formula & symmetry & method & remark & result \\
\hline
CsGa(SeO$_3$)$_2$ & C2/m, #12 & r2SCAN meta-GGA & - & effective hole mass parallel to b 10 mₑ; hole effective mass along [001] 14 mₑ; m$_h$* normal to the bc plane 19 mₑ \\
Li2CdPb & F-43m & r2SCAN meta-GGA & metallic, and in good metals electrons carry most of the heat & B/G 2.24; speed of sound (longitudinal) 2.95 km s⁻¹; shear-wave speed c$_s$ 1.56 km s⁻¹; average sound speed v$_{avg}$ 1.74 km s⁻¹; Debye characteristic temperature 189 K; glass limit of κ$_{lat}$ 0.45 W m⁻¹ K⁻¹ \\
PdPt2Cu6 & R-3m & r2SCAN meta-GGA & - & unscreened free-electron (Drude) plasma energy 5.52 eV; minimum unscreened plasma energy over polarizations 4.76 eV; energy of the lowest plasmon mode 13.36 eV; plasmonic quality factor −ε$_1$/ε$_2$ at 633 nm 0.35; solar-weighted absorptance of an optically thick sample 34 %; luminous transmittance T$_{lum}$ for a 10 nm thin film 21 % \\
hydroboracite (CaMgB$_6$O$_8$(OH)$_6$·3H$_2$O) & - & r2SCAN meta-GGA & - & elastic constant C$_{46}$ 11.4 GPa \\
RuZn8 & I4/mmm & r2SCAN meta-GGA & - & mean Bader basin volume V$_{Bader}$ of Ru 17.7 Å³; mean Bader basin volume V$_{Bader}$ of Zn 13.3 Å³ \\
YRh$_4$P$_2$ & P4$_2$/mnm, #136 & r2SCAN meta-GGA & - & average volume per atom 15.0 A^3/atom \\
TlGeI2Br & I4cm & r2SCAN+rVV10 & - & size of the Br NMR quadrupolar coupling C$_Q$ 238 MHz; highest pure quadrupole resonance frequency of bromine 119 MHz \\
Cr$_2$MnRuN & Amm2, #38 & r2SCAN meta-GGA & - & nitrogen electric field gradient (V$_{zz}$) 1.65 ×10²¹ V/m²; asymmetry parameter of the electric field gradient at N 0.09; size of the N NMR quadrupolar coupling C$_Q$ 0.814 MHz; highest pure quadrupole resonance frequency of nitrogen 0.628 MHz \\
Y$_8$CuSe$_4$S$_3$ & R-3m, #166 & r2SCAN meta-GGA & - & n(Y 4d) per atom summed over filled states 2.2; n(Cu 3d) per atom summed over filled states 9.6; centroid of the occupied Cu 3d PDOS (E$_F$ = 0) -3.53 eV; n(Se 4p) per atom summed over filled states 4.6; centroid of the occupied Se 4p PDOS (E$_F$ = 0) -4.88 eV; n(S 3p) per atom summed over filled states 4.6 \\
CsBeI3 & C2/m & r2SCAN+rVV10 & - & elastic constant C$_{44}$ 7.5 GPa; elastic constant C$_{55}$ 4.4 GPa; elastic constant C$_{66}$ 10.3 GPa; elastic constant C$_{15}$ 1.0 GPa; elastic constant C$_{25}$ -0.2 GPa; elastic constant C$_{35}$ 1.3 GPa \\
Sr(H$_2$PO$_4$)$_2$ & P1, #1 & r2SCAN+rVV10 & - & splitting of the top two valence bands 0.02 eV \\
RbHIBr & Pm & r2SCAN+rVV10 & - & ΔE$_{hull}$ 56 meV per atom; cohesive energy 2.49 eV atom⁻¹; theoretical density 3.33 g/cm³; energy of formation including the spin-orbit interaction -0.958 eV atom⁻¹ \\